Crystal, Symmetry, System, Theory, ¹⁷O quadrupole coupling constant [MHz], net unpaired spin inside the atomic Voronoi polyhedron [electrons]
monoclinic HfO₂, -, "complex of a C substitutional on O and a N substitutional on O, charge +2, spin 1/2, on the O site with 3 Hf at a mean 2.08 Å and the O site with 3 Hf at a mean 2.08 Å, about C1 symmetry, nucleus: O with 4 Hf at 2.12 to 2.25 Å, 2.59 Å from the atom with the most spin", r²SCAN on HSE06 geometries, -0.89, 0.023
quartz (SiO₂), "P3₂21, no. 154", "complex of a Mg substitutional on Si and H at an interstitial site, charge 0, spin 1/2, about C1 symmetry, nucleus: O with 1 Si at 1.61 Å and 1 Mg at 1.89 Å, with the most spin", r²SCAN on HSE06 geometries, -6.92, 0.455
sapphire (Al₂O₃), -, "complex of a Ge substitutional on Al and H at an interstitial site, charge -1, spin 1/2, about C3 symmetry, nucleus: O with 3 Al at 1.80 to 1.90 Å, 2.46 Å from the atom with the most spin, mean of 3 alike", r²SCAN on HSE06 geometries, 2.30, 0.070